First-principles data

Formula & Space group & Case & Functional & Remark & Result & measured \\
\hline
Y$_2$MnFeO$_6$ & Fm$\bar{3}$m, No. 225 & with the lattice vectors of La$_2$MnFeO$_6$ & PBE & - & calculated E$_g$ 0.00 eV & - \\
As$_2$Se$_3$ & - & 2D form, uniaxial strain of -0.8% parallel to the shortest primitive vector & HSE06@PBE & - & calculated minimum vertical band gap 2.375 eV & - \\
GaIn$_5$N$_6$ & Cm, No. 8 & - & PET-MAD-S 1.6 (machine-learned potential) & - & volume per atom 14.8 Å³ per atom & - \\
TaWC$_2$ & P4/mmm, No. 123 & - & PBE & - & electronic DOS in a window of about ±0.2 eV centered on the Fermi energy 0.406 states/eV per atom; average electron speed at the Fermi level 8.293 10⁵ m/s; shear modulus (VRH average) 203.7 GPa; Hill-averaged Young's modulus 510.4 GPa; C11 598.2 GPa; C12 269.6 GPa & - \\
ordered ZnIn$_{0.5}$Al$_{1.5}$O$_4$ & Cm, No. 8 & - & MACE-MPA-0+D3(BJ) (machine-learned potential) & - & volume per atom 10.6 Å³ per atom & - \\
ordered Hf$_{0.5}$Zr$_{0.5}$NiSi$_2$ & Pm, No. 6 & - & PBE & doubtful: it includes the strain energy of another functional's geometry & formation energy -0.59 eV atom⁻¹ & - \\
FeSi-type RuGe & - & -1.5% (001) biaxial strain & PBEsol & - & strain energy E$_s$ 5.366 meV atom⁻¹; average in-plane stress (tensile positive) -3.931 GPa & - \\
Zr$_3$Ta$_5$C$_8$ & R$\bar{3}$m, No. 166 & +1.6% uniaxial strain parallel to [0001] & MACE-MPA-0 (machine-learned potential) & - & volume per atom 11.9 Å³ per atom & - \\
In5AlN3Sb3 & Pm & on the lattice of Ga5AlN3Sb3 & r2SCAN & - & electronic DOS in a window of about ±0.4 eV centered on the Fermi energy 0.209 states/eV per atom & - \\
BaPb$_7$Zn$_4$S$_{12}$ & Pm, No. 6 & - & revTPSS & - & effective mass of electrons 0.30 m₀ & - \\
BeZnSeTe & P3m1, No. 156 & - & PBE & - & lowest q = 0 optical phonon frequency ν$_{opt}$ (minus sign if imaginary) 62.48 1/cm & - \\
Zr$_2$CN & R$\bar{3}$m, No. 166 & - & PW91 & - & electronic DOS in a window of about ±0.2 eV centered on the Fermi energy 0.251 states/eV per atom; average electron speed at the Fermi level 8.169 10⁵ m/s & - \\
BeCd$_2$HgTe$_4$ & Pm, No. 6 & +0.75% (010) biaxial strain & PBE & - & a-axis lattice constant 6.476 Å; lattice parameter b 4.456 Å; c-axis lattice parameter 9.089 Å; calculated density 5.981 g cm⁻³; average distance from each atom to its closest neighbor 2.672 Å; shortest bond length from Hg to its first coordination sphere 2.859 Å & - \\
LiTaO$_3$ & Cmcm, No. 63 & - & PBE & doubtful: it includes the strain energy of another functional's geometry & formation energy -2.56 eV atom⁻¹ & LiTaO3 (hexagonal, R3c): formation enthalpy = -2.9418 eV/atom (298 K) \\
SiSn & Amm2 & - & r2SCAN & - & a-axis lattice constant 5.438 Å; lattice parameter b 10.32 Å; c-axis lattice parameter 6.266 Å; calculated density 5.544 g cm⁻³; average distance from each atom to its closest neighbor 2.624 Å; minimum distance from Sn to any other atom 2.675 Å & - \\
Ta$_2$ZnSn & Pmmm, No. 47 & - & PBE & - & electronic DOS in a window of about ±0.2 eV centered on the Fermi energy 0.524 states/eV per atom & - \\